| Formula | Space group | Functional | Formation energy per atom [eV/atom] |
|---|---|---|---|
| ordered Cd$_{0.75}$Zn$_{0.25}$S | Cmmm | PBEsol | -0.53 |